Simulation summary

Mg solute substituting for Mo at the 71° mixed dislocation with Burgers vector 1/2⟨111⟩ in cubic molybdenum (Mo) (space group Im-3m) (b = 1/2⟨111⟩, ξ ∥ ⟨111⟩, (110) glide plane, defect repeated periodically every 8.1 Å along the line) was studied in RPBE on PBEsol geometries (remark: the same calculation in r2SCAN missed its lab check in other metals), where its binding energy to the dislocation (positive = attractive) equals 0.54 eV.
Substitutional Ga on the Si site at the C core of the basal 30° Shockley partial dislocation in hexagonal silicon carbide (SiC) (space group P63mc) (4H polytype, Burgers vector 1/3⟨1-100⟩, line along ⟨11-20⟩, glide plane (0001), core structure: glide set, with its core atoms paired along the line, one defect per 12.3 Å of line) was studied in HSE06 on r²SCAN geometries (remark: the same calculation in r2SCAN missed its lab check in Si), where its dislocation binding energy of the defect with charge -1, positive if attractive equals 0.43 eV and its dislocation binding energy of the defect with charge 0, positive if attractive equals 1.12 eV.
Within r²SCAN, Cu_i at the core of the undissociated screw dislocation in cubic silicon (Si) (space group Fd-3m) (Burgers vector 1/2⟨110⟩, line along ⟨110⟩, core structure: glide set, reconstructed with a double period, one defect per 15.4 Å of line) (remark: this method missed its lab check; the clean core has a lower form, which was corrected for) is found to have a dislocation binding energy of the defect with charge +1, positive if attractive of 0.54 eV and a dislocation binding energy of the defect with charge 0, positive if attractive of 0.77 eV.
Al-site Ru impurity at the edge dislocation (b = 1/2⟨110⟩) in cubic aluminum (Al) (space group Fm-3m) (b = 1/2⟨110⟩, ξ ∥ ⟨112⟩, (111) glide plane, defect repeated periodically every 9.8 Å along the line) was studied in PBEsol (remark: the same calculation in r2SCAN missed its lab check), where its binding energy to the dislocation (positive = attractive) equals 0.21 eV.
Hf at an Ru lattice site, (0001)⟨11-20⟩ edge dislocation, in hexagonal ruthenium (Ru) (space group P63/mmc) (Burgers vector b = 1/3⟨11-20⟩, dislocation line ∥ ⟨1-100⟩, glide plane (0001), defect spacing along the line 9.3 Å) was studied in PBEsol (remark: the same calculation in r2SCAN missed its lab check in other metals), where its binding energy to the dislocation (positive = attractive) equals 1.95 eV.
Within dielectric-dependent r²SCAN hybrid on r²SCAN geometries, Mg on Ga's site at the Ga core of the 90° Shockley partial in GaAs (space group F-43m) (Burgers vector 1/6⟨112⟩, line along ⟨110⟩, glide plane (111), core structure: glide set, with the double-period reconstruction, one defect per 16.0 Å of line) (remark: the same calculation in r2SCAN missed its lab check in Si; includes the potential of a charged line, which depends on the cell) is found to have a binding energy to the dislocation (positive = attractive) for a mid-gap Fermi level, charge state +1 at the core and -1 in the bulk of 0.24 eV.
Cr_Ga at a c-type screw threading dislocation in hexagonal gallium nitride (GaN) (space group P63mc) (screw dislocation, b = [0001], line parallel to b, lowest-energy core configuration found, 1 defect per 10.4 Å of dislocation length) was studied in HSE06 on r²SCAN geometries (remark: the same calculation in r2SCAN missed its lab check in Si), where its defect–dislocation interaction energy, attraction counted as positive, Fermi energy 1.36 eV above the valence band edge equals 1.16 eV and its defect–dislocation interaction energy, attraction counted as positive, Fermi energy 3.07 eV above the valence band edge equals 1.60 eV.
Within r²SCAN on RPBE geometries, In at an Co lattice site, (0001)⟨11-20⟩ edge dislocation, in hexagonal cobalt (Co) (space group P63/mmc) (Burgers vector b = 1/3⟨11-20⟩, dislocation line ∥ ⟨1-100⟩, glide plane (0001), defect spacing along the line 8.7 Å) (remark: this method missed its lab check in other metals; this method wrongly puts fcc cobalt below hcp) is found to have a binding energy to the dislocation (positive = attractive) of 0.50 eV.
Within RPBE on PBEsol geometries, Mo solute substituting for W at the 71° mixed dislocation with Burgers vector 1/2⟨111⟩ in cubic tungsten (W) (space group Im-3m) (b = 1/2⟨111⟩, ξ ∥ ⟨111⟩, (110) glide plane, defect repeated periodically every 8.2 Å along the line) (remark: the same calculation in r2SCAN missed its lab check) is found to have a binding energy to the dislocation (positive = attractive) of 0.11 eV.
Within r²SCAN on PBEsol geometries, fluorine interstitial at the 60-degree dislocation with a 1/2⟨110⟩ Burgers vector in cubic rhodium metal (Rh) (space group Fm-3m) (b = 1/2⟨110⟩, ξ ∥ ⟨110⟩, (111) glide plane, defect repeated periodically every 8.0 Å along the line) (remark: this method missed its lab check in other metals) is found to have a binding energy to the dislocation (positive = attractive) of 2.22 eV.
Ta-site Si impurity at the edge dislocation (b = 1/2⟨111⟩) in cubic tantalum (Ta) (space group Im-3m) (b = 1/2⟨111⟩, ξ ∥ ⟨112⟩, (110) glide plane, defect repeated periodically every 8.0 Å along the line) was studied in r²SCAN on PBEsol geometries (remark: this method missed its lab check), where its binding energy to the dislocation (positive = attractive) equals 1.03 eV.
Substitutional As on the Ge site at the 90° Shockley partial dislocation in cubic germanium (Ge) (space group Fd-3m) (Burgers vector 1/6⟨112⟩, line along ⟨110⟩, glide plane (111), core structure: glide set, with the double-period reconstruction, one defect per 16.1 Å of line) was studied in r²SCAN (remark: this method missed its lab check in Si), where its defect–dislocation interaction energy, attraction counted as positive, Fermi energy 0.02 eV above the valence band edge equals 0.22 eV and its defect–dislocation interaction energy, attraction counted as positive, Fermi energy 0.24 eV above the valence band edge equals 0.22 eV.